Calculated properties

crystal, space group, functional, remark, spin polarisation in the vicinity of the Fermi level [%], max. atomic spin moment m_s [μB]
hexagonal cesium titanium bromide CsTiBr3, P63/mmc, LDA, doubtful, 78.45, 1.291